We ran PBEsol+D3(BJ) on monoclinic Hg3STe2 in No. 5 (C2-type order, 48% pairs of dissimilar atoms) (remark: doubtful: it relaxed to a cell whose proportions differ from the given one's by over 8%) and found that its total energy with respect to the C2 configuration with 38% unlike-atom pairs is 9.340 meV per atom.